Calculated properties

ordered Mg0.5Hg0.25Zn0.25Te [Pm], V_Te⁰ (next to 1 Hg and 3 Mg), 32-atom supercell | DFT-r2SCAN | mean outward relaxation of the nearest neighbours around the defect: -0.284 Å | largest host-atom relaxation distance: 1.652 Å
CaCu2O3(100) surface [Pmmn], film 8.1 angstroms in thickness | DFT-PBEsol | EA: 3.88 eV
LiTiIrSi [F-43m], Mg_Li, 1 out of 16 | DFT-HSE06 (remark: doubtful) | total spin magnetic moment of the cell: 0.250 Bohr magnetons | largest atomic spin magnetic moment: 0.028 Bohr magnetons
In5AlAs2P4 [P1] | vdW-DF-C09 (remark: doubtful: it includes the strain energy of another functional's geometry) | alloy formation enthalpy from the R3 parent compounds In5AlAs6 and In5AlP6: 2.526 meV atom⁻¹
ordered Sn0.25Ge0.75O2 [P2/m], V_O⁰ (site 3 of 4), 48-atom simulation cell, with respect to the elemental phases | SevenNet-0 (machine-learned potential) (remark: doubtful) | formation energy: 4.13 eV
PbCd2Se3 [C2/c] | r²SCAN+SOC | computed HOMO-LUMO energy gap ΔE_HL: 0.176 eV
Ni5In(100) surface [Cmmm], film 5.5 angstroms in thickness | DFT-HSE06 | average DOS within approximately ±0.2 eV of the Fermi level: 0.269 states/eV per atom | electron spin polarization in an energy window around E_F: 13.65 % | largest atomic spin magnetic moment: 1.049 Bohr magnetons
Ga7NP2As4 [P1], Sn_As (site 4 of 4), 1 out of 8 | DFT-HSE06 | computed HOMO-LUMO energy gap ΔE_HL: 0.000 eV
2H-YCuO2 | r²SCAN0 | computed largest energy gap near the Fermi level: 4.904 eV | computed HOMO-LUMO energy gap ΔE_HL: 4.904 eV; vs observed: YCuO2 (phase not stated): optical gap = 3.5 eV
WSe6ICl6 [P-1], V_Se⁰ (site 3 of 3), 28-atom simulation cell, with respect to the elemental phases | DFT-r2SCAN (remark: doubtful: it includes the strain energy of another functional's geometry) | formation energy: 0.32 eV
ordered In0.4Al0.2Ga0.4P0.8As0.2 [Cm] | DFT-PBEsol | formation enthalpy: -0.33 eV per atom
Hf2TiSe4Te2, sheet | DFT-HSE06 (remark: doubtful) | average DOS within approximately ±0.4 eV of the Fermi level: 0.120 states/eV per atom